DFT results

reaction Hf(N(CH3)2)2Cp(NH)* → Hf(N(CH3)2)2CpN* + H* on Hf/N-terminated HfN(100); rev-vdW-DF2 (remark: this method missed its lab check); activation energy from the adsorbed reactant 2.10 eV
SiHOC(CF3)(CHC(CF3)(O))* → SiOC(CF3)(CHC(CF3)(O))* + H* on Rh(100); rev-vdW-DF2 (remark: this method missed its lab check; further bonds break past the saddle); activation energy from the adsorbed reactant 0.52 eV
the reaction ZrCpCl* → Zr(Cp)* + Cl* on Al-terminated D023-ZrAl3(110); RPBE//rev-vdW-DF2; activation energy from the adsorbed reactant 0.46 eV
reaction Ni(acac)2* → Ni(CH3C(O)CC(CH3)O)(acac)* + H* on Al/Ni-terminated NiAl(110) precovered with 4.9 C2H5 per nm², 1.64 nm² cell, acac: acetylacetonate; optB88-vdW//rev-vdW-DF2 (remark: the same calculation in rev-vdW-DF2 missed its lab check on clean surfaces' barriers); activation energy from the adsorbed reactant 2.26 eV; saddle-point energy with respect to the gaseous reactant 1.21 eV
the reaction CH3CH2CH2C* → CH3CH2CHC* + H* on Al-terminated Ni2Al3(10-11); RPBE//rev-vdW-DF2; activation energy from the adsorbed reactant 1.20 eV
CH3CH(CH3)OH* → CH3CH(CH3)O* + H* on Ru(0001) precovered with 0.6 cymene nm⁻², 1.59 nm² cell, cymene: p-cymene; rev-vdW-DF2 (remark: this method missed its lab check on clean surfaces' barriers); activation energy from the adsorbed reactant 0.65 eV
the reaction SiH3Cl* → SiH2Cl* + H* on Co/Si-terminated CoSi(100) precovered with 13.7 Si per nm², 1.17 nm² cell; RPBE//rev-vdW-DF2 (remark: the reactant is unbound in this method, so this means little); activation energy from the adsorbed reactant 0.78 eV
reaction MoH2Cp2* → MoH2(cyclo[CCHCHCHCH])(Cp)* + H* on Mo(110) precovered with 6.8 O per nm², 1.75 nm² cell; RPBE//rev-vdW-DF2 (remark: an adsorbate's ring lies on the surface, and has nearly left its metal); activation energy from the adsorbed reactant 1.36 eV
the reaction RhCl(CO)2* → Rh(CO)2* + Cl* on Al/Rh-terminated RhAl(110) precovered with 3.0 CH3CH(CH2)CH3 per nm², 1.01 nm² cell; r²SCAN+rVV10//rev-vdW-DF2 (remark: the same calculation in rev-vdW-DF2 missed its lab check on clean surfaces' barriers); activation energy from the adsorbed reactant 0.24 eV; saddle-point energy with respect to the gaseous reactant -3.46 eV
reaction Al(CH3)2Cl* → Al(CH3)2* + Cl* on Al/Sc-terminated Al3Sc(111) precovered with 2.5 (MeCp) per nm², 2.03 nm² cell; RPBE//rev-vdW-DF2 (remark: the surface itself rearranges; the layer rearranges into a higher form than its reference, and a lower one may exist; may include a further rebuilding of the surface; the reactant is unbound in this method, so this means little); activation energy from the adsorbed reactant 0.33 eV
reaction Cu(hfac)(cod)* → Cu(cyclo[CCH2CH2CHCHCH2CH2CH])(hfac)* + H* on Al-terminated θ-CuAl2(001) precovered with 21.9 Cu per nm², 1.83 nm² cell, cod: 1,5-cyclooctadiene, hfac: hexafluoroacetylacetonate; rev-vdW-DF2 (remark: this method missed its lab check on clean surfaces' barriers; the surface itself rearranges; the layer rearranges into a lower form than its reference; an adsorbed state may be short-lived; it may split as it lands; counts from the reactant's rearranged layer; the layer is metastable); activation energy from the adsorbed reactant 0.90 eV
the reaction Ir(EtCp)(chd)* → Ir(EtCp)* + chd* on Ir(211) precovered with 5.5 H per nm², 1.82 nm² cell, chd: 1,3-cyclohexadiene; RPBE//rev-vdW-DF2 (remark: an adsorbate's ring lies on the surface, and has nearly left its metal; DFT didn't follow the whole path; the saddle is mainly another motion than the bond's breaking); activation energy from the adsorbed reactant 1.50 eV
HI_ads → H_ads + I_ads on Ti5Si3(0001), Si/Ti-terminated; r²SCAN+rVV10//rev-vdW-DF2 (remark: the same calculation in rev-vdW-DF2 missed its lab check; run without spin, with rev-vdW-DF2's change with spin added; the program warned about an electronic state; the saddle is mainly another motion than the bond's breaking); activation energy from the adsorbed reactant 0.05 eV; saddle-point energy with respect to the gaseous reactant -0.82 eV
Si3H8* dissociation to SiH3SiH2* and SiH3* on the Si-terminated NbSi2(10-12) surface at a precoverage of 9.1 Cl nm⁻², 1.53 nm² cell; optB88-vdW//rev-vdW-DF2 (remark: the same calculation in rev-vdW-DF2 missed its lab check on clean surfaces' barriers; the surface itself rearranges; an adsorbed state may be short-lived; it may split as it lands; the layer has a lower arrangement that the search missed; the layer rearranges into a higher form than its reference, and a lower one may exist; the search may have missed a lower arrangement of the layer; may include a further rebuilding of the surface; getting through the layer probably has a higher barrier; only an estimate, as no saddle converged); activation energy from the adsorbed reactant 1.93 eV
Cl loss from adsorbed IrCl(CO)3 to give Ir(CO)3* and Cl* on the Al/Ir termination of IrAl(110) after preadsorption of 3.9 C2H5/nm², 1.02 nm² cell; rev-vdW-DF2 (remark: this method missed its lab check on clean surfaces' barriers; the saddle has no imaginary mode on a rigid slab); activation energy from the adsorbed reactant 0.33 eV
reaction Ti(CH3CH(CH3)O)* → TiO* + CH3CHCH3* on N/Ti-terminated TiN(100); rev-vdW-DF2 (remark: this method missed its lab check); activation energy from the adsorbed reactant 0.87 eV